Simulation summary

Calculations on orthorhombic CrTiHf$_{4}$N$_{6}$ [#65] with DFT (PBE) yield a mean nearest-neighbour (NN) distance of chromium for a coordination number of 6 of 2.222 Å.